According to harmonic transition-state theory on rev-vdW-DF2, the reaction Ru(chd)(CO)3* + O* → Ru(cyclo[CH2CHCHCHCHCH])(CO)3* + OH* on Ru(0001) (chd: 1,3-cyclohexadiene) (remark: this method missed its lab check on barriers) has a log10 of the forward rate coefficient in s⁻¹ per surface site at 200 °C, for unit coverages of the reactants of -4.2, a log10 of the forward rate coefficient in s⁻¹ per surface site at 300 °C, for unit coverages of the reactants of -1.2, a log10 of the forward rate coefficient in s⁻¹ per surface site at 400 °C, for unit coverages of the reactants of 0.9 and a log10 of the reverse rate constant in s⁻¹ at 300 °C, per site at unit coverages of -0.2.

At the harmonic transition-state theory on optB88-vdW//rev-vdW-DF2 level, the elementary step Ta(NH)F4* → Ta(NH)F3* + F* on the N-terminated (10-11) surface of ε-phase TaN (remark: the same calculation in rev-vdW-DF2 missed its lab check on barriers; the barrier may be too low, as DFT didn't follow the whole path) shows a base-10 logarithm of the forward reaction rate constant in s⁻¹ at 200 °C of 11.2, a base-10 logarithm of the forward reaction rate constant in s⁻¹ at 300 °C of 11.5, a base-10 logarithm of the forward reaction rate constant in s⁻¹ at 400 °C of 11.7 and a log10 of the reverse rate constant in s⁻¹ at 300 °C, per site at unit coverages of 0.1.

According to harmonic transition-state theory on RPBE//rev-vdW-DF2, the dissociation of adsorbed N(CH3)2 into adsorbed CH3NCH2 and H on Mo(110) has a base-10 logarithm of the forward reaction rate constant in s⁻¹ at 200 °C of 6.1, a base-10 logarithm of the forward reaction rate constant in s⁻¹ at 300 °C of 7.3, a base-10 logarithm of the forward reaction rate constant in s⁻¹ at 400 °C of 8.1 and a log10 of the reverse rate constant in s⁻¹ at 300 °C, per site at unit coverages of 0.5.

At the harmonic transition-state theory on optB88-vdW//rev-vdW-DF2 level, CHCHCHCHCCHO* + O* -> CCHCHCHCCHO* + OH* on Ir (211) (remark: the same calculation in rev-vdW-DF2 missed its lab check on barriers; a much lower path may exist) shows a log10 of the forward rate coefficient in s⁻¹ per surface site at 200 °C, for unit coverages of the reactants of -9.9, a log10 of the forward rate coefficient in s⁻¹ per surface site at 300 °C, for unit coverages of the reactants of -5.8, a log10 of the forward rate coefficient in s⁻¹ per surface site at 400 °C, for unit coverages of the reactants of -2.8 and a log10 of the reverse rate constant in s⁻¹ at 300 °C, per site at unit coverages of -2.2.

According to harmonic transition-state theory on optB88-vdW//rev-vdW-DF2, the dissociation of adsorbed CH2CNHCH2 into adsorbed CH2CNHCH and H on Co(0001) (remark: the same calculation in rev-vdW-DF2 missed its lab check on barriers) has a base-10 logarithm of the forward reaction rate constant in s⁻¹ at 200 °C of 9.4, a base-10 logarithm of the forward reaction rate constant in s⁻¹ at 300 °C of 10.1, a base-10 logarithm of the forward reaction rate constant in s⁻¹ at 400 °C of 10.6 and a log10 of the reverse rate constant in s⁻¹ at 300 °C, per site at unit coverages of 8.6.

According to harmonic transition-state theory on optB88-vdW//rev-vdW-DF2, the dissociation of adsorbed RhH(CO)2 into adsorbed Rh(CO)2 and H on Rh(111) (remark: the same calculation in rev-vdW-DF2 missed its lab check on barriers) has a base-10 logarithm of the forward reaction rate constant in s⁻¹ at 200 °C of 11.7, a base-10 logarithm of the forward reaction rate constant in s⁻¹ at 300 °C of 12.1, a base-10 logarithm of the forward reaction rate constant in s⁻¹ at 400 °C of 12.3 and a log10 of the reverse rate constant in s⁻¹ at 300 °C, per site at unit coverages of 11.0.

At the harmonic transition-state theory on rev-vdW-DF2 level, the reaction AlH3(N(CH3)3)* → AlH2(N(CH3)3)* + H* on Al-terminated θ-CuAl2(001) precovered with 21.9 Cu per nm² (slab cell with a surface area of 1.46 nm²) (remark: this method missed its lab check on clean surfaces' barriers; the surface itself rearranges; the layer rearranges into a lower form than its reference; an adsorbed state may be short-lived; it may split as it lands; the layer has a lower arrangement that the search missed; the barrier may be far too high, as the path may not begin at the reactant's lowest pose; counts from the reactant's rearranged layer; the top may be too high, as its layer is in a higher form than the reactant's; the layer is metastable; may be too fast, as any rise to the separated fragments isn't counted) shows a base-10 logarithm of the forward reaction rate constant in s⁻¹ at 200 °C of 8.6, a base-10 logarithm of the forward reaction rate constant in s⁻¹ at 300 °C of 9.4 and a base-10 logarithm of the forward reaction rate constant in s⁻¹ at 400 °C of 9.9.

At the harmonic transition-state theory on optB88-vdW//rev-vdW-DF2 level, splitting of SiHN(CH3)2* into co-products N(CH3)2* and SiH* on the (110) face of tungsten (remark: the same calculation in rev-vdW-DF2 missed its lab check on barriers) shows a base-10 logarithm of the forward reaction rate constant in s⁻¹ at 200 °C of 11.0, a base-10 logarithm of the forward reaction rate constant in s⁻¹ at 300 °C of 11.5, a base-10 logarithm of the forward reaction rate constant in s⁻¹ at 400 °C of 11.8 and a log10 of the reverse rate constant in s⁻¹ at 300 °C, per site at unit coverages of 6.8.